Calculated properties

Within PBEsol on HSE06 geometries, a W atom occupying a Hf lattice site neighboring interstitial H (W_Hf–Hᵢ) in monoclinic HfO₂ (charge +1, spin 1, about C1 symmetry, nucleus: Hf with 7 O at 2.04 to 2.25 Å, 3.36 Å from the atom with the most spin, the higher in isotropic coupling's size of 2 such) is found to have a net spin on the atom (in its Voronoi cell) of 0.010 electrons.
Within DD-PBE0 on HSE06 geometries, a F atom occupying a C lattice site neighboring a vanadium atom occupying a Si lattice site in 4H-SiC (4H polytype, charge +2, spin 1, on the hexagonal site of C and the quasi-cubic site of Si, about C1 symmetry, nucleus: Si with 4 C at 1.87 to 1.90 Å, 3.14 Å from the atom with the most spin, mean of 2 alike) is found to have a net spin on the atom (in its Voronoi cell) of 0.011 electrons.